| Crystal | Space group | Functional | Magnetic moment per atom [μB per atom] |
|---|---|---|---|
| Ti₆AlSn | P6̄m2, hexagonal | DFT (r2SCAN) | 0.00 |